First-principles data

With HSE06//r²SCAN+rVV10, we obtain for hydroxylated monoclinic HfO2(-111), with 2.3 terminal OH and 2.3 bridging OH per nm², after replacing 4.6 OH per nm² by Cl (1.31 nm² cell) an E_VBM − E_vac of the slab of -8.21 eV and a vacuum-aligned CBM energy of the slab of -2.78 eV.

Calculations on one Ga atom on a free-standing h-BN sheet, one layer thick, with a 21.8° grain boundary built from 5-7 dislocation cores with B-B bonds with HSE06+rVV10 on r²SCAN+rVV10 geometries (remark: the same calculation in r2SCAN+rVV10 missed its lab check) yield an E_sheet + E_free atom − E_sheet+atom at the most stable site of 1.02 eV, a saddle-point energy for permeation relative to the free atom of 3.70 eV, a most favorable site energy, adatom on the perfect sheet as reference of -0.72 eV and an energy of the penetration transition state referenced to the adatom on the pristine sheet of 4.01 eV.

Calculations on the 180° domain wall on (010) in polar orthorhombic (Pca21) Hf0.944Si0.056O2 (with the tetragonal pattern kept and the polar layers in register, one random arrangement of 216 sites) with LDA on r²SCAN+rVV10 geometries (remark: not checked against measurements; the walls aren't all flat; a lower form on the path isn't counted) yield a domain wall formation energy per unit area of 167 mJ/m² and a mean barrier for the wall to move one step, held flat (with oxygen staying in its cation tetrahedron) of 87 mJ/m².

Calculations on the reaction O-H* + HfCpCl3 → O-Hf(C5H5)Cl2* + HCl (HfCpCl3 = trichloro(cyclopentadienyl)hafnium) on amorphous Ta2O5 with 4.7 OH per nm² (1.27 nm² cell, gas at 10 Pa) with transition-state theory on HSE06-D3(BJ)//r²SCAN+rVV10 (remark: r2SCAN+rVV10 missed its lab check on sticking probabilities; one patch of a glass that a learned potential made; other bonds change too; the slab has a lower form; with estimated vibrations) yield a log10 of the rate constant of the reverse reaction in s⁻¹ at 250 °C of 9.7 and a log10 of the reaction probability at 250 °C of 0.0.

Calculations on a single Cu atom inserted into an organosilicate glass network (SiCOH) with a 2:3 ratio of methyl groups to Si atoms (in the 0 charge state, mean over the most stable site of each cell) with PBEsol on r²SCAN geometries (remark: not checked against measurements; the glass is a bond-switching model) yield a solution energy with respect to elemental bulk Cu of 3.60 eV and a solution energy with a gas-phase Cu atom as reference of -0.48 eV.

With DFT-PBEsol, we obtain for an interstitial potassium atom (Kᵢ) in alpha-alumina in R3̄c, rhombohedral (in the energetically most favorable arrangement on its migration route) (remark: a rival form or path lies close; not checked against measurements) a lowest principal elastic dipole moment at charge +1 and EF = Ev (positive sign: defect expands the lattice) of 29.9 eV, an intermediate principal value of the elastic dipole tensor (positive = expansive) for charge state +1, Fermi level at the VBM of 34.2 eV and an elastic dipole tensor, max. principal value (q = +1, EF at VBM, > 0 for expansion) of 46.6 eV.

With HSE06 on r²SCAN geometries, we obtain for ordered C-for-Si substitution (1 per 16 Si sites) in silicon in Fd3̄m, cubic (neutral Si₁₅C supercell, space group F4̄3m, uniaxial tension along [111], all other stress components relaxed) (remark: the structure may change to another form before the highest stress; on a coarse k-mesh that may miss the band edges) an E_LUMO − E_HOMO at the r²SCAN σ_max (0 in case of carrier doping by the impurity) of 0.10 eV.

With DD-r²SCAN, we obtain for an interstitial hydrogen atom (Hᵢ) in sinoite (disilicon dinitride oxide) (net magnetization 0 μB (q = +1), 1 μB (q = 0)) (remark: a lower electronic state was found; one charge is never the lowest (negative U); from an extrapolated curve; such values missed their lab check) a lattice relaxation energy in charge state 0, starting from the relaxed structure of charge state +1 of 3.40 eV.

With DFT-r2SCAN, we obtain for an H atom (of a hydroxyl; nearest O at 1.011 and 1.62 Å; its O has Ga at 2.13 Å (which has 5 O), In at 2.24 Å (5 O), In at 2.36 Å (6 O), In at 2.57 Å (6 O)) at interstitial H (charge -1; as a hydroxyl; nearest metals Ga at 2.5 Å, In at 2.6 Å, In at 2.8 Å, In at 2.9 Å and In at 3.0 Å) in non-crystalline In-Ga oxide of metal composition In:Ga = 1:1 (remark: such values missed their lab check, which had only other elements; a learned potential made the glass; metals trap two of the electrons, and in HSE06 such forms are almost never as stable as charge +1; includes a lasting rearrangement of the glass) a quadrupolar coupling C_Q(²H) of 0.170 MHz and a η (EFG) of 0.07.

With ωB97M-V//ωB97X-D3(BJ), we obtain for gas-phase cleavage of the Se⁺–O bond in SeO⁺ to give Se⁺ and O (remark: not checked against measurements) a dissociation energy at 0 K of 4.00 eV.

Calculations on a single N atom on a pristine freestanding 1H-WS₂ monolayer with HSE06-D3(BJ) on r²SCAN+rVV10 geometries (remark: barely checked against measurements; a lower state that displaces an atom of the sheet isn't counted) yield an E_bind at the global-minimum site (free-atom reference, bound states positive) of 0.91 eV and an energy relative to ½ N2 (at its deepest site) of 3.96 eV.

Calculations on the Σ15 (5-12)[11-2] symmetric tilt grain boundary in diamond-cubic Ge with DFT-HSE06 (remark: not checked against measurements; may depend on the cell's size) yield a GB energy of 0.679 J/m2.

With scalar-relativistic CCSD(T), we obtain for an isolated pair of neutral K and Ru atoms (lowest electronic state found, head-on collision, by centre-of-mass energy) (remark: not checked against measurements) a closest-approach distance at 1 eV of 2.020 Å, a closest-approach distance at 10 eV of 1.544 Å, a closest-approach distance at 30 eV of 1.308 Å, a closest-approach distance at 100 eV of 1.030 Å, a closest-approach distance at 300 eV of 0.804 Å and a closest-approach distance at 1000 eV of 0.571 Å.

With LAK, we obtain for Cu2Al3 in P-3m1 (r2SCAN structure) a specific Sharvin conductance, (0001) plane of 0.540 ×10¹⁵ S/m², a specific Sharvin conductance, (101̄0) plane of 0.560 ×10¹⁵ S/m², a specific Sharvin conductance, (112̄0) plane of 0.550 ×10¹⁵ S/m² and a specific Sharvin conductance, (101̄1) plane of 0.553 ×10¹⁵ S/m².

With DFT-HSE06, we obtain for Al on N's site in wurtzite AlN in P63mc (in its lowest form at each charge) (remark: it may have changed its form; not checked against measurements) a thermodynamic transition level ε(0/-1) relative to the valence band maximum under +2% biaxial strain in the (001) plane of 3.843 eV.

With r²SCAN + one-dimensional multiphonon theory with HSE06 coupling, we obtain for a tellurium-for-oxygen substitution (Te_O) in beta-gallium oxide in C2/m, monoclinic (O site with 3 Ga ligands, mean bond length 1.91 Å, net spin moment 1 μB when the charge is +5 and 0 μB when it is +4) (remark: it has rearranged away from the named sites; one charge is never the lowest (negative U); the same atoms are lower as another defect; an unsure charge correction; from an extrapolated curve; other routes probably dominate; such values missed their lab check badly, and real capture can be far faster) a direct non-radiative multiphonon capture cross-section for electrons at 300 K, defect initially in charge state +5 of 2.3e-20 cm².

With r²SCAN-D4//ωB97X-D3(BJ), we obtain for the gas-phase dissociation CH2=CHCN → C2H3 + CN (parent molecule: acrylonitrile) (remark: not checked against measurements) a ΔE_diss(0 K) of 5.50 eV.

With rev-vdW-DF2//r²SCAN+rVV10, we obtain for trichloro(cyclopentadienyl)hafnium adsorbed on bare (001) face of TiSi₂ in the C54 structure (Strukturbericht notation) (lateral cell area: 1.57 nm²) (remark: not checked against measurements; includes a rearrangement of the surface; the slab has a lower form) a molecular E_ads, negative for exothermic adsorption of -2.72 eV.

Calculations on dissociative electron capture by gaseous Ta(O)H₂ to give Ta(O)H + H⁻ with PBE0-D3(BJ)//ωB97X-D3(BJ) (remark: not checked against measurements; a ground state's spin is unsure) yield a thermodynamic threshold energy at 0 K of 2.56 eV.

Calculations on a sodium-for-zirconium substitution (Na_Zr) in HZO in P1̄, triclinic (atomically ordered alloy) with DFT-r2SCAN (remark: this charge state isn't settled) yield a closest sodium–oxygen distance, charge state +1 of 2.05 Å, an off-centre displacement of the Na atom at charge +1 of 0.71 Å, a closest sodium–oxygen distance, charge state -1 of 2.18 Å, an off-centre displacement of the Na atom at charge -1 of 0.21 Å, a closest sodium–oxygen distance, charge state -2 of 2.21 Å and an off-centre displacement of the Na atom at charge -2 of 0.06 Å.

Calculations on hcp Ru (112̄4)[11̄00] symmetric tilt grain boundary containing H (area per solute atom of 0.65 nm²) with DFT-r2SCAN (remark: only its sign was checked against measurements; the host has moments that may be an artifact) yield a free-surface minus interface segregation energy per solute atom (Rice-Wang, negative = embrittling), with the most stable site on either fracture surface of -0.52 eV and a ΔW_sep (solute at its lowest-energy fracture-surface site) of -0.13 J/m2.

With DFT-PBEsol, we obtain for Y–Ce co-doped polar o-phase HfO₂ (Pca2_1) with Y on 6.25% and Ce on 3.12% of cation sites, compensated by vacancies on 1.56% of O sites (stress-free, single Hf₂₉Y₂CeO₆₃ special quasirandom structure, collective polarization reversal through the nonpolar tetragonal intermediate) (remark: the same calculation in r2SCAN+rVV10 missed its lab check; real films switch at far lower fields) a theoretical intrinsic coercivity from the steepest slope of the polarization-reversal path, forward of 13.5 MV/cm and an ideal coercive field from the steepest point of the switching energy profile, backward of 10.5 MV/cm.

With DFT-r2SCAN, we obtain for an O atom (bonded to 1 In and 2 Ga; 2.90 Å from the defect) at interstitial H (charge +1; as a hydroxyl; nearest metals Zn at 2.4 Å, In at 2.6 Å, In at 2.9 Å, In at 3.1 Å and Ga at 3.2 Å) in underdense amorphous InGaZnO₄ of density 5.24 g/cm³ (remark: not checked against measurements; a learned potential made the glass; without the cell's charged background, about 0.2 eV higher per unit of positive charge; with the core hole its sign may differ) an initial-state O 1s binding energy relative to the average for oxygen in the defect-free film of 0.34 eV and a ΔEB(O 1s, initial state) with respect to the same site in the defect-free cell of 0.09 eV.

Calculations on a hydroxyl's O at interstitial H (charge +1) in a-In–Ga–Zn–O with cation ratio In:Ga:Zn = 2:2:1 with r²SCAN with half a core hole (remark: such values missed their lab check; a learned potential made the glass; some sites include a lasting rearrangement of the glass) yield a center of gravity of the O K-edge absorption from 528 to 548 eV (mean of 16 sites, 1 eV broadening, energy scale calibrated to the measured ZnO peak) of 540.12 eV, a min E_centroid across 16 sites for O K-edge XAS (528–548 eV, 1 eV broadening, calibrated on the measured ZnO peak) of 539.63 eV, a centre of gravity of the oxygen K-edge X-ray absorption from 528 to 548 eV, with 1 eV broadening and the energy scale set by the measured ZnO peak, largest of 16 site values of 540.89 eV, a 1-standard-deviation spread in the center of gravity of the O K-edge absorption spectrum over 16 sites of 0.36 eV, a centroid of the O K-edge X-ray absorption spectrum from 528 to 548 eV, broadened by 1 eV, aligned to the experimental peak of ZnO and averaged over the 3 O sites coordinated by 1 Ga and 1 Zn of 540.16 eV and a centroid of the O K-edge X-ray absorption spectrum from 528 to 548 eV, broadened by 1 eV, aligned to the experimental peak of ZnO and averaged over the 3 O sites coordinated by 1 In and 1 Ga of 540.50 eV.

Calculations on Ta(CH3)2Cl adsorbed on N-terminated ε-TaN(10-11) with r²SCAN+rVV10//rev-vdW-DF2 (remark: the same calculation in rev-vdW-DF2 missed its lab check) yield a formation energy w.r.t. Ta(s) + CH₄(g) + HCl(g) + H₂(g) of -1.94 eV.

Calculations on a shorted capacitor of wurtzite Al0.67Sc0.33N (0001) between Ti-ended TiN(111) electrodes (16 cation planes thick, ordered alloy with zigzag chains of the rarer cation, rock-salt TiN strained to fit the film, abrupt single-domain model) with r²SCAN+rVV10 (remark: not checked against measurements) yield a minimum principal strain of the electrode matched to the film (tensile positive) of -5.6 % and a maximum principal strain of the electrode matched to the film (tensile positive) of -5.1 %.

Calculations on the reaction N(surface) + 1/2 O2(g) → O(surface) + 1/2 N2(g) on initially bare TiN(100), after replacing 2.8 N per nm² by O (0.71 nm² cell) with RPBE//r²SCAN+rVV10 (remark: not checked against measurements) yield a ΔEr averaged over coverage from 0 to this value of -2.02 eV.

With optB88-vdW//rev-vdW-DF2, we obtain for the reaction Hdmap* → dmap* + H* on Ni-terminated δ-Ni2Si(100) (axes b < a < c) (Hdmap: 1-dimethylamino-2-propanol, dmap: 1-dimethylamino-2-propoxide) (remark: not checked against measurements) a reaction energy with each species adsorbed separately of -0.37 eV.

Calculations on an O atom (bonded to 2 In and 1 Ga at 1.83 to 2.14 Å) in a-In–Ga–Zn–O with cation ratio In:Ga:Zn = 1:2:1 (quenched sample no. 4, free of defects) with r²SCAN with semicore states (remark: such values missed their lab check; a learned potential made the glass) yield a ¹⁷O quadrupole coupling constant (C_Q) of 6.13 MHz.

Calculations on an In atom (bonded to 5 O at 2.14 to 2.28 Å) in a-In–Ga–Zn–O with cation ratio In:Ga:Zn = 2:1:3 (quenched sample no. 1, free of defects) with HSE06 on r²SCAN geometries (remark: such values missed their lab check, which had only other elements; a learned potential made the glass) yield a C_Q (e²qQ/h) of ¹¹⁵In of 234 MHz.

With r²SCAN+rVV10, we obtain for the reaction Hf(NMe2)4 → Hf(NMe2)3* + NMe2* (Hf(NMe2)4 = tetrakis(dimethylamido)hafnium) at a full inhibitor layer of acetylacetone (enol) (bound by Hacac → C5H7O2* + ½ H2; 2.7 per nm²), less one molecule per cell, on clean copper (111) surface (lateral cell area: 1.48 nm²) (remark: not checked against measurements; the inhibitors move aside, over an unknown barrier) an ETS − E(separated reactants) of -0.23 eV, an activation energy from the adsorbed state of 1.04 eV and an adsorbed-product state energy with respect to the isolated reactants of -0.27 eV.

Calculations on (1,3-cyclohexadiene)(methylcyclopentadienyl)iridium adsorbed on Ir(111), with a quarter layer of O in fcc hollows (2×2) (coverage 0.98 per nm², intact) with r²SCAN+rVV10 yield an adsorption-induced deformation energy of the surface of 0.15 eV, an adsorbate strain energy (distortion/interaction analysis) of 1.59 eV, an interaction energy between the deformed adsorbate and the deformed surface of -3.28 eV and an Ec^nl contribution to E_ads of -0.97 eV.